Computed values

We ran r2SCAN on PbSbO2Cl in #63 and found that its Sb–O nearest-neighbor distance is 2.10 Å, its Pb–O nearest-neighbor distance is 2.52 Å and its Pb–Cl nearest-neighbor distance is 3.14 Å.

When Ni2PdF6 in P-31m is calculated with r2SCAN+U, the Ni–F nearest-neighbor distance is 2.00 Å and the Pd–F nearest-neighbor distance is 2.19 Å.

When cubic spinel Zn2GeO4 is calculated with r2SCAN, the Ge–O nearest-neighbor distance is 1.78 Å and the Zn–O nearest-neighbor distance is 2.09 Å.

When Ag2MgSnSe4 in I-42m is calculated with r2SCAN+rVV10, the Sn–Se nearest-neighbor distance is 2.55 Å, the Mg–Se nearest-neighbor distance is 2.59 Å and the Ag–Se nearest-neighbor distance is 2.63 Å.

We ran r2SCAN+rVV10 on Mg(NH3)2Br2 in #62 and found that its N–H nearest-neighbor distance is 1.02 Å, its Mg–N nearest-neighbor distance is 2.13 Å and its H–Br nearest-neighbor distance is 2.68 Å.

We ran r2SCAN on Ti3W in Fm-3m and found that its closest Ti–Ti contact distance is 2.78 Å and its Ti–W nearest-neighbor distance is 2.78 Å.

When Tl2HgSnTe4 in #121 is calculated with r2SCAN+rVV10, the Sn–Te nearest-neighbor distance is 2.79 Å, the Hg–Te nearest-neighbor distance is 2.88 Å and the Tl–Te nearest-neighbor distance is 3.56 Å.

When SnV2O6 in #12 is calculated with r2SCAN, the V–O nearest-neighbor distance is 1.78 Å and the Sn–O nearest-neighbor distance is 2.07 Å.

When glaserite-type K3NaCr2O8 is calculated with r2SCAN, the Cr–O nearest-neighbor distance is 1.62 Å, the Na–O nearest-neighbor distance is 2.34 Å and the K–O nearest-neighbor distance is 2.59 Å.

We ran r2SCAN on SrCaLaBiO6 in #7 and found that its Bi–O nearest-neighbor distance is 2.09 Å, its Ca–O nearest-neighbor distance is 2.29 Å, its La–O nearest-neighbor distance is 2.39 Å and its Sr–O nearest-neighbor distance is 2.49 Å.

We ran r2SCAN on KIn3Cr2O8(OH)6 in #166 and found that its O–H nearest-neighbor distance is 0.97 Å, its Cr–O nearest-neighbor distance is 1.62 Å, its In–O nearest-neighbor distance is 2.13 Å and its K–O nearest-neighbor distance is 2.91 Å.

We ran r2SCAN on KNaPrNbO5 in #129 and found that its Nb–O nearest-neighbor distance is 1.84 Å, its Na–O nearest-neighbor distance is 2.26 Å, its Pr–O nearest-neighbor distance is 2.50 Å and its K–O nearest-neighbor distance is 2.90 Å.

When Al2WO6 in P-31m is calculated with r2SCAN, the Al–O nearest-neighbor distance is 1.89 Å and the W–O nearest-neighbor distance is 1.93 Å.

When Ba3NbF10 in #63 is calculated with r2SCAN, the Nb–F nearest-neighbor distance is 2.01 Å and the Ba–F nearest-neighbor distance is 2.61 Å.

We ran r2SCAN+rVV10 on UO2Br in #63 and found that its U–O nearest-neighbor distance is 2.06 Å and its U–Br nearest-neighbor distance is 2.95 Å.

We ran r2SCAN on Cu3TaTe2S2 in #35 and found that its Ta–S nearest-neighbor distance is 2.30 Å, its Cu–S nearest-neighbor distance is 2.35 Å and its Cu–Te nearest-neighbor distance is 2.59 Å.

When NaZn(CO3)(OH) in #7 is calculated with r2SCAN, the H–O nearest-neighbor distance is 0.98 Å, the C–O nearest-neighbor distance is 1.28 Å, the Zn–O nearest-neighbor distance is 1.91 Å and the Na–O nearest-neighbor distance is 2.37 Å.

We ran r2SCAN on cubic double perovskite Ba2ZnWO6 and found that its W–O nearest-neighbor distance is 1.93 Å, its Zn–O nearest-neighbor distance is 2.14 Å and its Ba–O nearest-neighbor distance is 2.87 Å.

We ran r2SCAN on Na2Ti3O7 in #11 and found that its Ti–O nearest-neighbor distance is 1.72 Å and its Na–O nearest-neighbor distance is 2.23 Å.

When NbS2F2 in #2 is calculated with r2SCAN+rVV10, the closest S–S contact distance is 2.02 Å and the Nb–F nearest-neighbor distance is 2.11 Å.

When PdRuF6 in #148 is calculated with r2SCAN, the Ru–F nearest-neighbor distance is 1.92 Å and the Pd–F nearest-neighbor distance is 2.17 Å.

We ran r2SCAN on CeYAsO2 in #107 and found that its Y–O nearest-neighbor distance is 2.25 Å, its Ce–O nearest-neighbor distance is 2.27 Å and its Ce–As nearest-neighbor distance is 3.24 Å.

When Mg2FeF6 in #136 is calculated with r2SCAN+U, the Mg–F nearest-neighbor distance is 1.97 Å and the Fe–F nearest-neighbor distance is 2.03 Å.

We ran r2SCAN+rVV10 on NbSe2Br2 in C2/m and found that its closest Se–Se contact distance is 2.28 Å, its Nb–Se nearest-neighbor distance is 2.61 Å and its Nb–Br nearest-neighbor distance is 2.76 Å.